DFT results

r2SCAN run on amorphous In-Zn oxide (In:Zn = 1:2), O atom (bonded to 4 Zn; 3.22 Å from the defect) at an O vacancy holding one H (charge -1; as H on metal; the missing O was bonded to 4 Zn; nearest metals Zn at 1.7 Å, Zn at 1.7 Å, Zn at 1.9 Å, Zn at 2.3 Å and Zn at 3.2 Å) (remark: such values missed their lab check; a learned potential made the glass; it may ionize in a larger cell; metals trap two of the electrons, and in HSE06 such forms are almost never as stable as charge +1; the sign means little, as η is near 1) finished: quadrupole coupling C_Q of ¹⁷O = 1.15 MHz, field-gradient asymmetry η = 0.96
r2SCAN run on amorphous In-Ga-Zn oxide (In:Ga:Zn = 4:1:1), O atom (bonded to 2 In, 1 Ga and 1 Zn at 1.94 to 2.43 Å), defect-free, quenched sample 5 (remark: such values missed their lab check; a learned potential made the glass) finished: quadrupole coupling C_Q of ¹⁷O = -2.34 MHz, field-gradient asymmetry η = 0.37
r2SCAN run on amorphous Ga-Zn oxide (Ga:Zn = 1:5), O atom (bonded to 1 Ga and 2 Zn at 1.83 to 1.96 Å), defect-free, quenched sample 4 (remark: such values missed their lab check; a learned potential made the glass) finished: quadrupole coupling C_Q of ¹⁷O = 4.79 MHz, field-gradient asymmetry η = 0.53
HSE06 on r2SCAN geometries run on non-crystalline In–Ga–Zn oxide with [In]:[Ga]:[Zn] = 2:1:1, O atom (bonded to 2 In and 2 Zn; 3.39 Å from the defect) at an O vacancy with one H 3.1 Å away (charge -1; as H on metal; the missing O was bonded to 1 Ga and 2 Zn; the metals nearest to the vacant site are Zn at 1.6 Å, Ga at 1.6 Å, Zn at 2.2 Å, Zn at 2.6 Å and In at 3.3 Å) (remark: such values missed their lab check; a learned potential made the glass; the structure isn't a minimum in HSE06; it may ionize in a larger cell; metals trap two of the electrons, and in HSE06 such forms are almost never as stable as charge +1) finished: quadrupole coupling C_Q of ¹⁷O = 2.05 MHz
r2SCAN run on non-crystalline In–Ga–Zn oxide with [In]:[Ga]:[Zn] = 10:1:1, O atom (bonded to 3 In and 1 Zn at 2.09 to 2.33 Å), defect-free quenched configuration #5 (remark: such values missed their lab check; a learned potential made the glass) finished: quadrupole coupling C_Q of ¹⁷O = -4.46 MHz, field-gradient asymmetry η = 0.22
LAK on r2SCAN geometries run on indium zinc oxide (amorphous, 5 In per 1 Zn), O atom (bonded to 4 In; 3.11 Å from the defect) at an O vacancy holding one H (charge -1; as H on metal; the missing O was bonded to 3 In; nearest metals In at 1.8 Å, In at 2.1 Å, In at 2.4 Å, In at 3.4 Å and In at 3.6 Å) (remark: such values missed their lab check; a learned potential made the glass; it may ionize in a larger cell; metals trap two of the electrons, and in HSE06 such forms are almost never as stable as charge +1) finished: quadrupole coupling C_Q of ¹⁷O = -1.73 MHz
LAK on r2SCAN geometries run on amorphous Ga-Zn oxide (Ga:Zn = 2:1), O atom (bonded to 2 Ga and 1 Zn; 2.48 Å from the defect) at interstitial H (charge +1; as a hydroxyl; nearest metals Ga at 2.4 Å, Ga at 2.4 Å, Ga at 2.6 Å, Ga at 2.9 Å and Ga at 2.9 Å) (remark: such values missed their lab check; a learned potential made the glass; includes a lasting rearrangement of the glass) finished: quadrupole coupling C_Q of ¹⁷O = 5.76 MHz
r2SCAN run on indium gallium oxide (amorphous, 1 In per 2 Ga), O atom (bonded to 1 In and 2 Ga at 1.87 to 2.12 Å), defect-free quenched configuration #3 (remark: such values missed their lab check; a learned potential made the glass) finished: quadrupole coupling C_Q of ¹⁷O = 6.03 MHz, field-gradient asymmetry η = 0.24
HSE06 on r2SCAN geometries run on gallium zinc oxide (amorphous, 5 Ga per 1 Zn), O atom (bonded to 2 Ga and 1 Zn; 1.75 Å from the defect) at interstitial H (charge -1; as a hydroxyl; nearest metals Ga at 2.3 Å, Ga at 2.6 Å, Ga at 2.7 Å, Zn at 3.0 Å and Ga at 3.2 Å) (remark: such values missed their lab check; a learned potential made the glass; metals trap two of the electrons; includes a lasting rearrangement of the glass) finished: quadrupole coupling C_Q of ¹⁷O = -4.53 MHz
LAK on r2SCAN geometries run on indium zinc oxide (amorphous, 1 In per 3 Zn), O atom (bonded to 1 In and 3 Zn; 3.38 Å from the defect) at an O vacancy holding one H (charge +1; as H on metal; the missing O was bonded to 1 In and 3 Zn; nearest metals Zn at 1.8 Å, Zn at 2.0 Å, In at 2.4 Å, Zn at 2.5 Å and Zn at 3.0 Å) (remark: such values missed their lab check; a learned potential made the glass) finished: quadrupole coupling C_Q of ¹⁷O = -3.29 MHz
r2SCAN run on non-crystalline In–Ga–Zn oxide with [In]:[Ga]:[Zn] = 2:3:1, O atom (bonded to 2 In and 1 Ga at 1.81 to 2.24 Å), defect-free quenched configuration #8 (remark: such values missed their lab check; a learned potential made the glass) finished: quadrupole coupling C_Q of ¹⁷O = 5.29 MHz, field-gradient asymmetry η = 0.52
HSE06 on r2SCAN geometries run on indium gallium oxide (amorphous, 2 In per 1 Ga), O atom (neighbours Ga at 1.86 Å (which has 4 O), Ga at 2.08 Å (4 O), In at 2.13 Å (5 O), In at 2.47 Å (6 O); 2.46 Å from the defect) at an O vacancy (charge 0; the missing O was bonded to 1 In and 2 Ga; nearest metals In at 1.8 Å, Ga at 1.8 Å, Ga at 2.7 Å, Ga at 3.0 Å and In at 3.6 Å) (remark: such values missed their lab check; a learned potential made the glass; the structure isn't a minimum in HSE06; it may ionize in a larger cell) finished: quadrupole coupling C_Q of ¹⁷O = 4.09 MHz, field-gradient asymmetry η = 0.38